Calculations on the aqueous cleavage of the B-O bond of [BF3-OH]⁻ by HF with H3O⁺ (3 further explicit waters, etchant at 1 mol/L, its parts already together, direct path with no adduct) with r2SCAN-D4/SMD//B3LYP-D4 (remark: this method missed its lab check) yield a Gibbs free energy of activation ΔG‡ at 25 °C for the greatest climb from the reactants or any previously reached minimum of 83.0 kJ mol⁻¹ and a log₁₀(k_TST/s⁻¹) per bond (25 °C, [preassociated etchant] = 1 M) of -1.7. With ωB97M-V/SMD//B3LYP-D4, we obtain for the first intermediate in the aqueous cleavage of the Si-O bond of Si(OH)3-OB(OH)2 (a cluster model of borosilicate glass) by water (3 further explicit waters, in pure water, associative path; at this point: adduct) a WBI(Si–O_leaving) of 0.58, a q_IAO(central Si) of 1.90 e and an intrinsic atomic orbital (IAO) charge of the departing oxygen of -0.89 e. Calculations on F at the (11-22)[1-100] symmetric tilt grain boundary in hcp Ru (one solute atom per 0.95 nm²) with RPBE (remark: only its sign in r2SCAN was checked against measurements) yield a Rice-Wang change in cleavage work per impurity atom (negative when embrittling), impurity at its minimum-energy site on either cleaved surface of -4.61 eV. Calculations on O⁺ fragment ion production via e⁻ + NbOCl2 → NbCl2 + O⁺ + 2e⁻ in the gas phase with PBE0-D3(BJ)//ωB97X-D3(BJ) (remark: not checked against measurements) yield a thermodynamic threshold energy at 0 K of 20.94 eV.